Simulation summary

crystal & method & remark & activation energy E$_a$ (reference: reactants adsorbed separately) [eV] \\
\hline
the reaction CCCHO* + O* → CCCO* + OH* on Cu(111) & rev-vdW-DF2 & this method missed its lab check & 0.82 \\